Calculated properties

Crystal & Space group & Case & Method & Remark & Lower limit of the stable charge states [e] \\
\hline
zinc-blende CdS & F-43m & interstitial N & DD-RSH-CAM & a lower state may be missing; a further charge may be stable; this method missed its lab check & 0.00 \\
zinc-blende SiC & - & Cu$_{\mathrm{C}}$ center & DD-RSH-CAM & a further charge may be stable; a lower state may be missing; this method missed its lab check & 0.00 \\
monoclinic ZrO$_{2}$ & - & Si$_{\mathrm{O}}$ center, substitutional on Wyckoff letter e (multiplicity 4), CN(Zr) = 3, CN(O) = 1, overall mean neighbour distance 2.21 Å & HSE & a charge may not be stable & -4 \\
2H-MoS2 & P63/mmc & Ce on Mo's site & DD-RSH-CAM & not checked against measurements & -2 \\
alpha-Si3N4 & P31c & In on Si's site, on the 6c site with 4 N neighbours at a mean 1.74 Å & r2SCAN with HSE06 band edges & the carriers may be the host's own; a charge may not be stable; this method missed its lab check & -3 \\
ordered In$_{0.125}$Al$_{0.875}$N & Cm & As$_{\mathrm{N}}$ center, atomically ordered alloy, substitution at the 2a Wyckoff site, 4 neighbouring Al atoms, average site–Al distance 1.94 Å & r2SCAN with HSE06 band edges & a further charge may be stable & 0.00 \\
c-BN & - & O$_{\mathrm{i}}$ center & r2SCAN with HSE06 band edges & a lower state may be missing; a charge may not be stable & -2 \\
sinoite (Si$_{2}$ON$_{2}$) & - & B$_{\mathrm{N}}$ center & r2SCAN with HSE06 band edges & a further charge may be stable & -2 \\